According to r2SCAN+D3(BJ), Sb substituting for Sn (next to 2 S and 4 Se) in Sn2SSe3 (Pc) (12.5% Sb) has an a of 6.150 angstrom, a length of lattice vector b of 7.581 angstrom, a unit-cell parameter c of 6.561 angstrom, an average nearest-neighbor distance at the 6-coordinate dopant site of 2.715 angstrom and a change in average atomic volume of -0.042 %.
At the PBE+D3(BJ) level, a rhombohedral ordered KCl0.5Br0.5(11-20) slab (R-3m, No. 166) (d_slab = 9.0 Å) (remark: doubtful: it includes the strain energy of another functional's geometry) shows a γ_surf of 0.34 J/m2.